Calculated properties

Formula & Space group & Case & Theory & Surface energy per unit area [J/m2] \\
\hline
Zr₃SiN & #63 & (100) slab, 6.9 Å slab & r2SCAN+SOC & 2.34 \\